hexagonal CsMgCl3 [P63/mmc], +1% biaxial strain in the (0001) plane, other dimensions held; PBE; nearest-neighbor distance averaged over all atoms: 2.770 Å; d_min(Cs–first shell): 3.766 Å; distance from cesium to the furthest atom in its first coordination sphere: 3.923 Å
tetragonal Sn3CGe2 [I-4m2], +4.5% [110] uniaxial strain, lateral dimensions fixed; PBEsol; nearest-neighbor distance averaged over all atoms: 2.489 Å; d_min(Ge–first shell): 2.620 Å; distance from germanium to the furthest atom in its first coordination sphere: 2.628 Å
tetragonal Al3AsSb2 [P-4m2], +2.25% [001] uniaxial strain, lateral dimensions fixed; PBE; nearest-neighbor distance averaged over all atoms: 2.626 Å; d_min(As–first shell): 2.561 Å; distance from arsenic to the furthest atom in its first coordination sphere: 2.562 Å
rhombohedral Hf5CN4 [R-3m], ε_biax = +3% in the (0001) plane, all other strains zero; PBEsol; nearest-neighbor distance averaged over all atoms: 2.291 Å; d_min(N–first shell): 2.285 Å; distance from nitrogen to the furthest atom in its first coordination sphere: 2.346 Å
tetragonal ordered Hf0.5Zr0.5SiO4 [I-4m2], ε_biax = +2% in the (110) plane, all other strains zero; PBEsol; nearest-neighbor distance averaged over all atoms: 1.733 Å; d_min(O–first shell): 1.649 Å; distance from oxygen to the furthest atom in its first coordination sphere: 1.651 Å
ZrSnN2Cl2, 2D sheet, in-plane εxx = εyy = +2%; PBEsol; nearest-neighbor distance averaged over all atoms: 2.322 Å; thickness between the outermost atoms: 6.311 Å; d_min(N–first shell): 2.118 Å; distance from nitrogen to the furthest atom in its first coordination sphere: 2.267 Å
ordered SnTe0.5Se0.5, 2D sheet, keeping the Ge2TeSe lattice; PBE; nearest-neighbor distance averaged over all atoms: 2.863 Å; thickness between the outermost atoms: 3.126 Å; mean distance between the Sn site and its first-shell neighbors: 2.973 Å
hexagonal ErNb [P-6m2], keeping the ErHf lattice; PBEsol; nearest-neighbor distance averaged over all atoms: 3.225 Å; Nb-site bond length averaged over the 12 nearest neighbours: 3.244 Å
RbSnF3 [Pm-3m], on the lattice of CsSnF3; PBEsol; nearest-neighbor distance averaged over all atoms: 2.554 Å; Rb-site bond length averaged over the 12 nearest neighbours: 3.335 Å
tetragonal niobium monophosphide [I41md], ε_biax = -4.5% in the (100) plane, all other strains zero; PBE; nearest-neighbor distance averaged over all atoms: 2.464 Å; d_min(Nb–first shell): 2.453 Å; distance from niobium to the furthest atom in its first coordination sphere: 2.478 Å
cubic Li2PdIn [F-43m], keeping the Li2PdAl lattice; PBE; nearest-neighbor distance averaged over all atoms: 2.642 Å; In-site bond length averaged over the 8 nearest neighbours: 2.642 Å
hafnium(IV) telluride, 2D sheet; PBE; nearest-neighbor distance averaged over all atoms: 2.898 Å; thickness between the outermost atoms: 3.534 Å; unit cell dimension a: 3.978 Å; Te-site bond length averaged over the 3 nearest neighbours: 2.898 Å
ordered W0.5Mo0.5S2, 2D sheet, in-plane εxx = εyy = +1%; PBE; nearest-neighbor distance averaged over all atoms: 2.421 Å; thickness between the outermost atoms: 3.114 Å; d_min(S–first shell): 2.418 Å; distance from sulfur to the furthest atom in its first coordination sphere: 2.428 Å
hexagonal zirconium mononitride [P63/mmc]; PBEsol (remark: doubtful); nearest-neighbor distance averaged over all atoms: 2.158 Å; Zr-site bond length averaged over the 4 nearest neighbours: 2.187 Å
MoWN2 [P-6m2], +2% biaxial strain in the (0001) plane, other dimensions held; PBEsol; nearest-neighbor distance averaged over all atoms: 2.176 Å; d_min(W–first shell): 2.159 Å; distance from tungsten to the furthest atom in its first coordination sphere: 2.208 Å
tetragonal ordered Ba2Mo0.5W0.5CrO6 [I4/mmm], keeping the Sr4MoWCr2O12 lattice; LDA; nearest-neighbor distance averaged over all atoms: 2.061 Å; Ba-site bond length averaged over the 12 nearest neighbours: 2.732 Å
KLaSn2O6 [P4/mmm], +2% uniaxial strain along [001], other dimensions held; PBEsol; nearest-neighbor distance averaged over all atoms: 2.205 Å; d_min(Sn–first shell): 2.052 Å; distance from tin to the furthest atom in its first coordination sphere: 2.122 Å
orthorhombic ordered Hf0.25Ti0.75Si2 [C222], ε_biax = +2% in the (001) plane, all other strains zero; LDA; nearest-neighbor distance averaged over all atoms: 2.558 Å; d_min(Si–first shell): 2.529 Å; distance from silicon to the furthest atom in its first coordination sphere: 3.320 Å
MoSnS4, 2D sheet; PBE; nearest-neighbor distance averaged over all atoms: 2.452 Å; thickness between the outermost atoms: 2.863 Å; unit cell dimension a: 3.474 Å; lattice parameter b: 6.507 Å; Mo-site bond length averaged over the 6 nearest neighbours: 2.437 Å
B19 WIr [Pmma], shear strain of +1.12% between the [001] and [010] directions; r2SCAN; nearest-neighbor distance averaged over all atoms: 2.723 Å; d_min(W–first shell): 2.723 Å; distance from tungsten to the furthest atom in its first coordination sphere: 2.821 Å
ThCr2Si2-type SrPd2Sb2 [I4/mmm], +1.5% biaxial strain in the (001) plane, other dimensions held; PBEsol; nearest-neighbor distance averaged over all atoms: 2.847 Å; d_min(Sr–first shell): 3.590 Å; distance from strontium to the furthest atom in its first coordination sphere: 3.986 Å
hexagonal TiSiC2 [P63mc], keeping the NbSiC2 lattice; PBEsol; nearest-neighbor distance averaged over all atoms: 1.956 Å; Ti-site bond length averaged over the 4 nearest neighbours: 2.048 Å
monoclinic ordered Mg0.5Cd0.25Hg0.25Te [Cm], ε_biax = +2% in the (010) plane, all other strains zero; PBE; nearest-neighbor distance averaged over all atoms: 2.867 Å; d_min(Hg–first shell): 2.905 Å; distance from mercury to the furthest atom in its first coordination sphere: 2.928 Å
elemental silicon-XII, +1% [0001] uniaxial strain, lateral dimensions fixed; PBE; nearest-neighbor distance averaged over all atoms: 2.371 Å; d_min(Si–first shell): 2.365 Å; distance from silicon to the furthest atom in its first coordination sphere: 2.427 Å
Pb2SeCTe5 [P3m1], on the lattice of Ge2SeCTe5; rVV10; nearest-neighbor distance averaged over all atoms: 2.867 Å
monoclinic ordered Hf0.5Zr0.5O2 [Pc], ε_biax = +3% in the (001) plane, all other strains zero; PBE; nearest-neighbor distance averaged over all atoms: 2.112 Å; d_min(Zr–first shell): 2.091 Å; distance from zirconium to the furthest atom in its first coordination sphere: 2.417 Å
rhombohedral K6NbPSe8 [R3], keeping the K6NbSbSe8 lattice; r2SCAN; nearest-neighbor distance averaged over all atoms: 2.687 Å; P-site bond length averaged over the 4 nearest neighbours: 2.229 Å
rhombohedral ordered Sc0.5In0.5N [R-3m], +3% [0001] uniaxial strain, lateral dimensions fixed; PBE; nearest-neighbor distance averaged over all atoms: 2.307 Å; d_min(In–first shell): 2.372 Å; distance from indium to the furthest atom in its first coordination sphere: 2.372 Å
cubic ordered Ba0.5Sr0.5HfO3 [Fm-3m], ε_biax = +3% in the (001) plane, all other strains zero; PBEsol; nearest-neighbor distance averaged over all atoms: 2.272 Å; d_min(Sr–first shell): 2.968 Å; distance from strontium to the furthest atom in its first coordination sphere: 3.011 Å
hexagonal MnFe2Pd [P-6m2], keeping the MnFe2Co lattice; PBE; nearest-neighbor distance averaged over all atoms: 2.365 Å; Pd-site bond length averaged over the 12 nearest neighbours: 2.529 Å
hexagonal CaInAs [P63/mmc], keeping the CaAgAs lattice; PBEsol; nearest-neighbor distance averaged over all atoms: 2.769 Å; In-site bond length averaged over the 3 nearest neighbours: 2.556 Å
rhombohedral Hf2V3N5 [R-3m], ε_biax = +1.6% in the (0001) plane, all other strains zero; PBEsol; nearest-neighbor distance averaged over all atoms: 2.138 Å; d_min(N–first shell): 2.096 Å; distance from nitrogen to the furthest atom in its first coordination sphere: 2.235 Å